{"compound": "HZO (HfZrO4)", "space_group": "P21", "system": "P_i center, ordered phase of the alloy", "method": "DFT-r2SCAN", "Bader charge on P for defect charge state q = +5 [e]": 3.79, "Bader charge on P for defect charge state q = +3 [e]": 2.48, "Bader charge on P for defect charge state q = +1 [e]": 1.12, "Bader charge on P for defect charge state q = -1 [e]": -0.16}
{"compound": "bixbyite scandium oxide", "system": "P_i center", "method": "DFT-r2SCAN", "remark": "the guest may have taken a host atom's site", "Bader charge on P for defect charge state q = -3 [e]": -1.44}
{"compound": "hexagonal molybdenum disilicide", "system": "P_i center", "method": "DFT-r2SCAN", "remark": "may be far off, from a poor partition", "Bader charge on P for defect charge state q = -1 [e]": -1.80}
{"compound": "HfSiO4", "space_group": "I41/amd", "system": "P on O's site", "method": "DFT-r2SCAN", "Bader charge on P for defect charge state q = +5 [e]": 2.32, "Bader charge on P for defect charge state q = +3 [e]": 0.87, "Bader charge on P for defect charge state q = +1 [e]": -0.44, "Bader charge on P for defect charge state q = 0 [e]": -1.13, "Bader charge on P for defect charge state q = -1 [e]": -1.63}
{"compound": "rutile titanium dioxide", "system": "P_i center", "method": "DFT-r2SCAN", "Bader charge on P for defect charge state q = +5 [e]": 3.90}
{"compound": "InAl7N8", "space_group": "Cm", "system": "P on Al's site, an ordered alloy, on the 2a site with 4 N neighbours at a mean 1.91 Å", "method": "DFT-r2SCAN", "Bader charge on P for defect charge state q = +2 [e]": 3.42, "Bader charge on P for defect charge state q = 0 [e]": 1.90}
{"compound": "indium antimonide-I", "system": "P_In center", "method": "r2SCAN+rVV10", "Bader charge on P for defect charge state q = +2 [e]": -0.49, "Bader charge on P for defect charge state q = +1 [e]": -0.41}
{"compound": "zinc-blende GeSi", "system": "P_i center", "method": "DFT-r2SCAN", "Bader charge on P for defect charge state q = +1 [e]": -0.90, "Bader charge on P for defect charge state q = 0 [e]": -0.93, "Bader charge on P for defect charge state q = -1 [e]": -1.24}
{"compound": "alpha-SnO", "space_group": "P4/nmm", "system": "P on O's site", "method": "r2SCAN+rVV10", "Bader charge on P for defect charge state q = -1 [e]": -1.01}
{"compound": "monoclinic HfO2", "space_group": "P21/c", "system": "P on Hf's site", "method": "DFT-r2SCAN", "Bader charge on P for defect charge state q = +1 [e]": 3.84, "Bader charge on P for defect charge state q = -1 [e]": 2.34}
{"compound": "silicon carbodiimide nitride (Si2CN4)", "space_group": "Aea2", "system": "P_N center, at the 8b Wyckoff position with 1 C nearest neighbours, average distance 1.21 Å", "method": "DFT-r2SCAN", "Bader charge on P for defect charge state q = +2 [e]": 0.98, "Bader charge on P for defect charge state q = +1 [e]": 0.44, "Bader charge on P for defect charge state q = 0 [e]": 0.04}
{"compound": "tungstenite (tungsten disulfide)", "space_group": "P63/mmc", "system": "P_S center", "method": "r2SCAN+rVV10", "Bader charge on P for defect charge state q = -1 [e]": -0.58}
{"compound": "cubic dysprosium oxide", "system": "P_Dy center, site 8a, first coordination shell 6 × O, average site–O distance 2.28 Å", "method": "DFT-r2SCAN", "Bader charge on P for defect charge state q = +2 [e]": 3.85, "Bader charge on P for defect charge state q = 0 [e]": 2.25}
{"compound": "macedonite (lead titanate)", "system": "P_O center, at the 1b Wyckoff position with 1 Ti nearest neighbours, average distance 1.76 Å", "method": "DFT-r2SCAN", "Bader charge on P for defect charge state q = +7 [e]": 3.85, "Bader charge on P for defect charge state q = -1 [e]": -1.16}
{"compound": "zinc-blende ZnTe", "system": "P_i center", "method": "r2SCAN+rVV10", "Bader charge on P for defect charge state q = +1 [e]": -0.33, "Bader charge on P for defect charge state q = -1 [e]": -0.73}
{"compound": "trigonal tellurium", "system": "P_Te center", "method": "r2SCAN+rVV10", "Bader charge on P for defect charge state q = -1 [e]": -0.26}